Computed values

When trigonal TiMo2SiC4 in P3m1 is calculated with BEEF-vdW, the density of electronic states g(E) within roughly 0.2 eV on either side of the Fermi level is 0.250 states/eV per atom.
We ran PBEsol on rhombohedral Ta2Ti3Ni in R-3m and found that its density of electronic states g(E) within roughly 0.2 eV on either side of the Fermi level is 1.192 states/eV per atom, its Hill shear modulus is 66.79 GPa, its VRH-averaged elastic modulus E is 176.4 GPa, its second-order elastic constant C11 is 235.7 GPa, its second-order elastic constant C12 is 88.66 GPa and its second-order elastic constant C13 is 148.3 GPa.
When 2H-tantalum(IV) sulfide is calculated with rev-vdW-DF2, the density of electronic states g(E) within roughly 0.2 eV on either side of the Fermi level is 0.784 states/eV per atom.
We ran WC on rhombohedral Ag2Ni3In in R-3m (lattice fixed to that of Mg2Ni3In) and found that its density of electronic states g(E) within roughly 0.2 eV on either side of the Fermi level is 0.795 states/eV per atom.
When TaMo7 in P4/mmm is calculated with rMGGAC, the density of electronic states g(E) within roughly 0.2 eV on either side of the Fermi level is 0.486 states/eV per atom.
We ran r2SCAN on GeNb2SiSb2 in P-4m2 and found that its density of electronic states g(E) within roughly 0.2 eV on either side of the Fermi level is 0.182 states/eV per atom, its isotropically averaged Drude plasma energy is 2.302 eV, its ab-plane unscreened plasma frequency is 2.365 eV, its intraband plasma frequency ωp (E ∥ c) is 2.172 eV, its direction-averaged resistivity scaling figure of merit (ρ0λ) is 47.13 10⁻¹⁶ Ω m² and its resistivity–mean free path product in the basal plane is 42.16 10⁻¹⁶ Ω m².
When hexagonal Sc2PBi in P6_3/mmc ((11-20) biaxial strain, ε = +0.5%) is calculated with HSE06, the density of electronic states g(E) within roughly 0.2 eV on either side of the Fermi level is 0.274 states/eV per atom, the elastic strain energy is 0.533 meV/atom and the mean biaxial stress (tension positive) is 0.687 GPa.
We ran SCAN on CuPdP in F-43m and found that its density of electronic states g(E) within roughly 0.2 eV on either side of the Fermi level is 0.472 states/eV per atom and its ⟨vF⟩ is 8.154 10⁵ m/s.
When trigonal Ni2AlSi2 in P-3m1 is calculated with LDA, the density of electronic states g(E) within roughly 0.2 eV on either side of the Fermi level is 0.283 states/eV per atom.
When AgSbS in Pmn21 is calculated with PBEsol, the density of electronic states g(E) within roughly 0.2 eV on either side of the Fermi level is 0.331 states/eV per atom, the Hill shear modulus is 13.40 GPa, the VRH-averaged elastic modulus E is 37.64 GPa, the Poisson's ratio (Voigt–Reuss–Hill average) is 0.405, the longitudinal sound velocity vl (polycrystalline) is 3.607 km s⁻¹ and the polycrystalline shear wave velocity is 1.441 km s⁻¹.
We ran optB86b-vdW on Si3C in C2/m and found that its density of electronic states g(E) within roughly 0.2 eV on either side of the Fermi level is 0.257 states/eV per atom.
When trigonal BaSi2 in P-3m1 (+0.75% biaxial strain in the (0001) plane) is calculated with PBEsol+D3, the density of electronic states g(E) within roughly 0.2 eV on either side of the Fermi level is 0.382 states/eV per atom, the ⟨vF⟩ is 5.936 10⁵ m/s, the elastic strain energy is 1.221 meV/atom and the mean biaxial stress (tension positive) is 0.936 GPa.